Calculated properties

When Ga incorporated on the Ge sublattice (GaGe) in ordered PtGe<sub>0.5</sub>Si<sub>0.5</sub> (Pmc2<sub>1</sub>, no. 26) (1 out of 8) is calculated with DFT (LDA), the cell length a is 3.625 angstrom, the unit-cell parameter b is 5.986 angstrom, the c is 5.617 angstrom, the average nearest-neighbor distance at the 8-coordinate dopant site is 2.635 angstrom and the per-atom volume change ΔV/V<sub>0</sub> is -0.283 %.
We ran DFT-r2SCAN on the TiRu<sub>2</sub>Al (110) surface (P4/mmm, no. 123) (thickness t = 4.3 Å) and found that its surface formation energy is 2.6 J/m^2.